Simulation summary

NbTi$_2$Mo$_2$S$_{10}$ (niobium titanium molybdenum sulfide) (Cm), free-standing 2D crystal, 1L | r2SCAN+D3(BJ) | DOS within ~0.2 eV of E$_F$ 0.494 states/eV per atom
NaFeP (P4/nmm) | DFT-PBEsol | DOS within ~0.2 eV of E$_F$ 0.401 states/eV per atom
intermetallic CuInGa$_3$ (P2$_1$/m), (100) slab, film 11.9 angstroms in thickness | DFT-PBEsol | DOS within ~0.2 eV of E$_F$ 0.357 states/eV per atom
Ba2RhNi (R3m), (11-20) surface, 8.5 Å film | HISS | DOS within ~0.2 eV of E$_F$ 0.375 states/eV per atom | spin polarisation in the vicinity of the Fermi level -1.49 % | largest local magnetic moment (spin contribution) 0.978 μ_B
intermetallic Pd$_4$Au$_3$Sn$_2$ (C2/m), (010) slab, film 6.2 angstroms in thickness | DFT-r2SCAN (remark: doubtful) | DOS within ~0.2 eV of E$_F$ 0.333 states/eV per atom
Ca2YAu2AgIn3 (Amm2), (010) surface, 20.3 Å film | DFT-HSE06 (remark: doubtful) | DOS within ~0.2 eV of E$_F$ 0.476 states/eV per atom
intermetallic Hf$_3$Au$_5$ (P4/mmm), (110) slab, film 12.4 angstroms in thickness | DFT (LDA) | DOS within ~0.2 eV of E$_F$ 0.608 states/eV per atom
intermetallic SrMgPd$_2$ (R-3m) | DFT-HSE06 | DOS within ~0.2 eV of E$_F$ 0.328 states/eV per atom | mean Fermi velocity ⟨v$_F$⟩ 8.033 10⁵ m/s
Sc$_5$Sb$_4$Se (Immm), (001) slab, film 10.1 angstroms in thickness | SOGGA | DOS within ~0.2 eV of E$_F$ 0.418 states/eV per atom
intermetallic MgScAu$_2$ (Fm-3m), (110) slab, film 11.7 angstroms in thickness | HSE12s (remark: doubtful) | DOS within ~0.2 eV of E$_F$ 0.452 states/eV per atom
intermetallic Ba$_3$Sr$_2$Pt, film with its surfaces parallel to the (100) planes, ~9 Å thick, indexed on the ordered crystal's axes, outermost Ba replaced by Ca | DFT-HSE06 | DOS within ~0.2 eV of E$_F$ 0.724 states/eV per atom
Mn3Pd7 (C2/m), (100) surface, 6.8 Å film | DFT-r2SCAN (remark: not the ground state) | DOS within ~0.2 eV of E$_F$ 0.621 states/eV per atom | spin polarisation in the vicinity of the Fermi level -24.95 % | largest local magnetic moment (spin contribution) 4.290 μ_B
V3Mn2Al2 (R-3m) | DFT-r2SCAN (remark: doubtful) | DOS within ~0.2 eV of E$_F$ 0.607 states/eV per atom | spin polarisation in the vicinity of the Fermi level 21.71 % | largest local magnetic moment (spin contribution) 2.883 μ_B
AgZnTe$_2$ (silver zinc telluride) (I-42d) | PBEsol+D3 | DOS within ~0.2 eV of E$_F$ 0.654 states/eV per atom
RuRh2 (P-3m1), (11-20) surface, 5.3 Å film | optB86b-vdW (remark: doubtful) | DOS within ~0.2 eV of E$_F$ 1.742 states/eV per atom
intermetallic Rh$_2$CoCu$_2$Al$_5$ (Amm2), (010) slab, film 6.3 angstroms in thickness | DFT-PBEsol | DOS within ~0.2 eV of E$_F$ 0.431 states/eV per atom | largest local magnetic moment (spin contribution) 0.000 μ_B | spin polarisation in the vicinity of the Fermi level 1.10 %
Fe3Si4 (C2/m), (010) surface, 3.6 Å film | DFT-PBEsol | DOS within ~0.2 eV of E$_F$ 0.790 states/eV per atom | spin polarisation in the vicinity of the Fermi level -29.63 % | largest local magnetic moment (spin contribution) 2.014 μ_B
intermetallic InSn$_2$ (I4/mmm) | OFR2 | DOS within ~0.2 eV of E$_F$ 0.519 states/eV per atom
intermetallic Au$_2$Ag$_3$Zn$_6$, film with its surfaces parallel to the (001) planes, ~10 Å thick, indexed on the ordered crystal's axes, outermost Au replaced by Cu | DFT-PBEsol (remark: doubtful) | DOS within ~0.2 eV of E$_F$ 0.341 states/eV per atom
intermetallic LaGa$_6$ (P4/nbm), (101) slab, film 11.8 angstroms in thickness | DFT-HSE06 | DOS within ~0.2 eV of E$_F$ 0.230 states/eV per atom
intermetallic TiMoSn (I4/mmm), (110) slab, film 6.7 angstroms in thickness | DFT-HSE06 | DOS within ~0.2 eV of E$_F$ 0.710 states/eV per atom
intermetallic FeCo$_6$Ni$_2$, film with its surfaces parallel to the (001) planes, ~10 Å thick, indexed on the ordered crystal's axes, outermost Co replaced by Mn | DFT (LDA) | DOS within ~0.2 eV of E$_F$ 1.455 states/eV per atom | spin polarisation in the vicinity of the Fermi level -28.97 % | largest local magnetic moment (spin contribution) 3.316 μ_B
Hf2Ni4ZnGa (P-3m1), (11-20) surface, 10.1 Å film | vdW-DF3-opt2 | DOS within ~0.2 eV of E$_F$ 0.648 states/eV per atom
Y$_3$Si (yttrium silicide) (Pnma), (010) slab, film 9.0 angstroms in thickness | DFT (LDA) | DOS within ~0.2 eV of E$_F$ 1.238 states/eV per atom